{"formula": "V5Mo3", "sg": "Pmm2", "xc": "optB88-vdW", "D(E) averaged from about 0.2 eV below to about 0.2 eV above EF [states/eV per atom]": 0.984}
{"formula": "MnIrCoGe", "sg": "F-43m", "case": "at 9 GPa", "xc": "r2SCAN meta-GGA", "D(E) averaged from about 0.2 eV below to about 0.2 eV above EF [states/eV per atom]": 0.236, "mean magnitude of the group velocity on the Fermi surface [10⁵ m/s]": 6.467, "spin polarization near EF [%]": 90.34, "max. atomic spin moment ms [μB]": 3.488}